With r²SCAN, we obtain for NaBeAsO4(101) surface (I-4, no. 82) a surface energy σ of 0.70 J m⁻².

Calculations on Ni2ZnGe3 (R-3m) with r²SCAN yield a bulk elastic modulus of 123 GPa.

Calculations on Sc16Pt7Ge8 (Pm, no. 6) with r²SCAN yield a formation energy ΔE_cp relative to the most competing phases of 41 meV/atom.

With r2SCAN+rVV10, we obtain for CsPt2In3 (P-3m1, no. 164) a formation energy per atom of -0.44 eV atom⁻¹.

With r2SCANh, we obtain for CuZn7Al7GeP8S8 (R3m, no. 160) a calculated direct band gap of 1.60 eV, a calculated electronic band gap E_g with SOC included of 1.60 eV and a formation energy ΔE_cp relative to the most competing phases of 18 meV/atom.

Calculations on MgV2Si4O10(OH)F (P1, no. 1) with r2SCAN+U yield a maximum magnetic moment on an individual atom of 2.22 μ_B, a magnetization of 0.00 T and an energy change from FM to the most stable non-FM ordering of -112 meV per magnetic atom.

With r²SCAN, we obtain for LiMgBeSi2B11 (Cmc21, no. 36) a magnetic moment of 0.00 μ_B/atom.

Calculations on Sc3Ni (Pnma, no. 62) with r²SCAN yield a shear elastic modulus of 26 GPa and a Young's modulus E of 69 GPa.

With r2SCAN+rVV10, we obtain for Ti2Bi (I4/mmm, no. 139) (non-spin-polarized) a bulk elastic modulus of 93 GPa.

Calculations on LiTa2B6 (P6/mmm, no. 191) with r²SCAN yield a crystallographic density D_x of 9.06 g cm⁻³, a formation energy ΔE_cp relative to the most competing phases of -37 meV/atom, an E_coh of 6.72 eV atom⁻¹ and a Fermi-level density of states of 0.18 per eV per atom.

Calculations on K2MoO4 (Fd-3m, no. 227) with r²SCAN yield a crystallographic density D_x of 3.24 g cm⁻³, a formation energy ΔE_cp relative to the most competing phases of 40 meV/atom and an E_coh of 4.91 eV atom⁻¹. When K2MoO4 (monoclinic, C2/m) is measured, the density is 3.105 g/cm³ (X-ray powder diffraction).

Calculations on AlIrO3 (P63/mmc) with TASK yield a calculated E_g^dir − E_g (TASK) of 0.10 eV.